Computed values

At the r²SCAN level, a Zn atom (bonded to 4 O; to 5 O without the defect; 3.64 Å from the defect) at interstitial H (charge -1; as H on metal; nearest metals Zn at 1.6 Å, Zn at 1.7 Å, In at 2.7 Å, In at 3.4 Å and Ga at 3.6 Å) in amorphous phase of In-Ga-Zn-O with 5:1:6 cation stoichiometry (remark: not checked against measurements; a learned potential made the glass; usually not the lowest form at this charge; includes a lasting rearrangement of the glass; without the cell's charged background, about 0.2 eV higher per unit of positive charge; with the core hole its sign may differ) shows an initial-state zinc 1s core-electron binding energy minus its mean value in the film without defects of 0.39 eV and an initial-state Zn 1s core-level shift (CLS) from the same atom's binding energy in the pristine structure of 0.09 eV.
At the r2SCAN-D4//ωB97X-D3(BJ) level, the gas-phase dissociative ionization e⁻ + BMeI2 → BI2 + CH3⁺ + 2 e⁻ (remark: not checked against measurements) shows a minimum energy thermochemically required for the reaction at 0 K of 14.16 eV.
According to HSE06 on r2SCAN geometries, an O atom (bonded to 2 In, 1 Ga and 1 Zn; to 2 In and 1 Ga without the defect; 3.91 Å from the defect) at an O vacancy (charge +2; the missing O was bonded to 3 In and 1 Zn; nearest metals In at 2.2 Å, In at 2.6 Å, Zn at 2.7 Å, In at 2.7 Å and In at 3.3 Å) in amorphous phase of In-Ga-Zn-O with 2:1:1 cation stoichiometry (remark: such values missed their lab check; a learned potential made the glass; includes a lasting rearrangement of the glass) has an oxygen-17 quadrupolar coupling C_Q of 4.74 MHz.
At the r2SCAN+rVV10 level, the reaction O-[C5H13O2Si]* + Hf(NEtMe)4 → O-Hf(NEtMe)3* + [C5H13O2Si]NEtMe (Hf(NEtMe)4 = tetrakis(ethylmethylamido)hafnium) at a full inhibitor layer of trimethoxy(propyl)silane (bound by Si(nPr)(OMe)3 + H* → SiC5H13O2* + CH4O; 2.8 per nm²), less one molecule per cell, on amorphous SiO2 with 4.1×10¹⁴ OH/cm² (1.45 nm² supercell) (remark: one patch of a glass that a learned potential made; the slab has a lower form) shows a reacting Si–N bond distance at the saddle point of 1.82 Å, a reacting Hf–O bond distance at the saddle point of 2.52 Å, a reacting Si–O bond distance at the saddle point of 2.30 Å and a reacting Hf–N bond distance at the saddle point of 2.36 Å.